Computed values

crystal & symmetry & method & result \\
\hline
NiCr2Se2S2 & C2/m, #12 & r2SCAN+rVV10, averaged at 300 K & average hole effective mass 0.68 m_0 \\
CrTi2Te4 & C2/m, #12 & r2SCAN+rVV10 & magnetization M 0.9 μ_B/atom \\
Li8AlN & P3m1 & r2SCAN, for the best-conducting or the mean polarisation & lowest plasmon energy for the most conductive or the average polarisation 5.42 eV \\
Y2RuIn & P4/mmm & r2SCAN, from the optical spectrum & plasma frequency of the conduction electrons 4.39 eV \\